We ran DFT-PBE on Fe3Co2Pt (P-3m1) (on the lattice of Fe3Co2Ni) and found that its average nearest-neighbor distance ⟨dNN⟩ is 2.402 Å and its average Pt-site bond length (8 nearest neighbors) is 2.523 Å. We ran DFT-PBEsol on Cd5SeTe4 (I-4) and found that its reciprocal of the direction-averaged inverse hole effective mass is 0.136 m0. When stannite Cu2MnSnSe4 (I-42m) is calculated with optB86b-vdW, the density of states N(E) averaged over approximately EF ± 0.2 eV is 0.213 states/eV per atom, the spin polarization P close to the Fermi level is 10.19 % and the largest on-site spin moment is 3.996 μ_B. When Hg2STe (R3m) is calculated with DFT-HSE06, the theoretical band gap Eg is 0.00 eV. We ran DFT-PBEsol on In3Al2GaP3As3 (Cm) (-2% uniaxial strain along [001]) and found that its distance from indium to the furthest atom in its first coordination sphere is 2.614 Å and its avg. transverse strain εT is 0.552 %. We ran DFT-r2SCAN on Zr3Al3C5 (P63/mmc) (under biaxial strain of -4.5% in the (10-10) plane) and found that its density of states N(E) averaged over approximately EF ± 0.4 eV is 0.087 states/eV per atom, its strain energy is 77.44 meV atom⁻¹ and its average in-plane stress (σxx + σyy)/2 (tensile > 0) is -24.17 GPa. We ran DFT-PBEsol on silver tantalate (R-3c) (under uniaxial strain of +3% in the [1-100] direction) (remark: doubtful) and found that its reciprocal of the direction-averaged inverse hole effective mass is 1.643 m0. When tin carbide (P63mc) is calculated with HSE06@PBE, the theoretical band gap Eg is 1.58 eV. When a nanosheet of La2TeI2 is calculated with PBE+D3, the density of states N(E) averaged over approximately EF ± 0.2 eV is 0.472 states/eV per atom. We ran MACE-MPA-0 (machine-learned potential) on cupric fluoride (P42/mnm) ((001)-plane biaxial strain: +2.4%, cell clamped out of plane) and found that its strain energy is 4.379 meV atom⁻¹ and its average in-plane stress (σxx + σyy)/2 (tensile > 0) is 1.998 GPa. When Y3AlN4 (P-43m) is calculated with DFT-PBEsol, the lowest optical phonon frequency at Γ (imaginary shown as negative) is 147.0 1/cm and the birefringence (ne − no) is 0.000. When Al5AsSb4 (P4/mmm) is calculated with DFT (LDA) (remark: doubtful), the density of states N(E) averaged over approximately EF ± 0.2 eV is 0.439 states/eV per atom.